DFT results

| Formula | Space group | System | Functional | Remark | Result | observed |
|---|---|---|---|---|---|---|
| Mg2ZnN2 | I4/mmm | -2.4% biaxial strain in the (100) plane | PBEsol on HSE06 bands with spin–orbit coupling | - | electron mobility averaged over all directions at 300 K 267.1 cm2/V·s; electron mobility μn (avg. in strained plane, T = 300 K) 238.5 cm2/V·s; electron mobility μe normal to the strain plane at 300 K 324.3 cm2/V·s; μp at 300 K (isotropic average) 45.59 cm2/V·s; in-plane averaged hole mobility μh (strained plane, T = 300 K) 67.31 cm2/V·s; component of the hole mobility tensor normal to the strained plane at 300 K 2.156 cm2/V·s | - |
| BiSc₂As | R-3m | - | PBEsol | - | elastic-constant Debye temperature TD 280.5 K | - |
| MgRb₂SiTe₄ | I-42m | - | HSE06 | without LO-TO splitting | highest-frequency Γ mode without LO–TO splitting 363 cm^-1 | - |
| TiZnCuAgSe₄ | I-4 | - | HSE06 | - | atomic volume 23.8 Å3/atom | - |
| Al₃RhIr₂ | Cmmm | - | MACE-MPA-0 (machine-learned potential) | without LO-TO splitting | highest-frequency Γ mode without LO–TO splitting 332 cm^-1 | - |
| Cd₂Hg₂Se₃Te | Pm | biaxially strained by +1.5% in the (100) plane | r2SCAN | - | largest Se–ligand distance in the first coordination shell 2.730 Å; out-of-plane strain ε⊥ for the (100) orientation -1.268 % | - |
| AlFe₂Mn | Fm-3m | - | HSE06 | not the ground state; doubtful; without LO-TO splitting | highest-frequency Γ mode without LO–TO splitting 276 cm^-1 | - |
| K3ScCl6 | R-3 | +2.4% uniaxial strain along [0001], other dimensions held | MACE-MPA-0 (machine-learned potential) | without LO-TO splitting | highest-frequency Γ mode without LO–TO splitting 265 cm^-1 | - |
| Pt₂PdCoN | P4/mmm | - | r2SCAN | - | formation energy 0.27 eV/atom | - |
| Ga₃WHf₂ | R-3m | - | r2SCAN+SOC | - | atomic volume 17.0 Å3/atom | - |
| Ag₂SrTe₂ | P-3m1 | at the lattice parameters of CaAg₂Te₂ | LDA (VWN) | - | calculated lowest direct band-gap energy E_dir 0.753 eV | - |
| Cu₂Au₃ | C2/m | - | OFR2 | - | formation energy -0.02 eV/atom | - |
| delta′-NbN | P63/mmc | -1.6% uniaxial strain along [0001] | r2SCAN | - | unit-cell parameter a 2.979 Å; c-axis length 5.494 Å; density 8.410 g/cc; mean NN distance 2.201 Å; shortest N nearest-neighbour distance 2.201 Å; largest N–ligand distance in the first coordination shell 2.201 Å | unstrained NbN (cubic, Fm-3m): density 8.36 g/cm³ (theoretical density); unstrained NbN (δ', anti-NiAs type, P63/mmc): a = 2.968, c = 5.535 Å (nominal formula, NbNx) |
| GaAu₂LuS₄ | I-4 | - | MS-PBEl | - | atomic volume 23.2 Å3/atom | - |
| GaIn₂P₃ | R3 | - | SCAN | - | harmonic average of the effective mass of holes over crystal directions 0.214 m_e | - |
| La₂PTe | P4/mmm | at the lattice parameters of La₂AsTe | WC | - | density of electronic states g(E) within roughly 0.2 eV on either side of the Fermi level 0.403 states/eV per atom; average vF 6.491 10⁵ m/s | - |
| Na3ClF2 | P-3m1 | - | B1WC | - | calculated lowest direct band-gap energy E_dir 5.297 eV | - |
| FeSi | Pm-3m | biaxially strained by +3% in the (001) plane | r2SCAN | doubtful | average vF 1.602 10⁵ m/s | - |
| Cu₄AgZr | F-43m | - | PBEsol | - | density of electronic states g(E) within roughly 0.2 eV on either side of the Fermi level 0.558 states/eV per atom | - |
| PbGe₄ | R3m | - | PET-OMat-S (machine-learned potential) | - | elastic stiffness coefficient c44 22.75 GPa; Hill-averaged Poisson ratio 0.270; polycrystalline longitudinal sound velocity 3.621 km s⁻¹; polycrystalline transverse sound velocity 2.032 km s⁻¹; elastic-constant Debye temperature TD 222.6 K | - |
| Gd3RbNa2S6 | C2/m | - | r2SCAN | - | bulk elastic modulus 45 GPa | - |
| MgCdZn2S4 | Amm2 | - | r2SCAN | without LO-TO splitting | highest-frequency Γ mode without LO–TO splitting 348 cm^-1 | - |
| NiZrSb | P6₃mc | - | PET-OMat-S (machine-learned potential) | - | bulk elastic modulus 113 GPa | - |
| CuBa₂Si | R3m | - | PBEsol | - | lowest optical phonon frequency at Γ (imaginary shown as negative) 54.75 cm^-1; phonon-induced electrical resistivity parallel to the basal plane at 300 K 66.18 μΩ cm; ρph(300 K) along c 79.03 μΩ cm; λep 0.541; conduction-electron mean free path at 300 K 4.227 nm | - |
| MnMgC2O6 | R-3 | - | r2SCAN | - | atomic volume 9.7 Å3/atom | - |
| YSO | Cmce | - | r2SCAN | - | density 4.569 g/cc; mean NN distance 2.189 Å; unit-cell parameter a 12.41 Å; cell length b 5.668 Å; c-axis length 5.659 Å; ⟨d⟩ from the Y site to its 4 NNs 2.267 Å | - |
| fluorite-type Sn₂Pt | - | biaxially strained by -2.4% in the (110) plane | PBEsol | without LO-TO splitting | highest-frequency Γ mode without LO–TO splitting 158 cm^-1 | - |
| Cu3AsSe4 | P-43m | at 0.5 GPa | HSE06 | without LO-TO splitting | highest-frequency Γ mode without LO–TO splitting 251 cm^-1 | - |
| InAlLa₂Ba₄O₂ | I4/mmm | - | PBEsol | - | density of electronic states g(E) within roughly 0.2 eV on either side of the Fermi level 0.806 states/eV per atom; GH 23.89 GPa; E_Hill 60.97 GPa; elastic stiffness coefficient c11 61.09 GPa; elastic stiffness coefficient c12 30.43 GPa; elastic stiffness coefficient c13 36.82 GPa | - |
| HgSiS | Pmn2₁ | - | r2SCAN | - | lowest optical phonon frequency at Γ (imaginary shown as negative) 23.89 cm^-1 | - |
| brookite (TiO₂) | - | applied [100]–[001] shear of +4.5% | r2SCAN+D3(BJ)-ATM | - | energy relative to the unstrained structure 7.475 meV per atom; σ_shear 4.979 GPa | - |
| BiWO₄ | Pnc2 | - | r2SCAN | - | atomic volume 14.6 Å3/atom | - |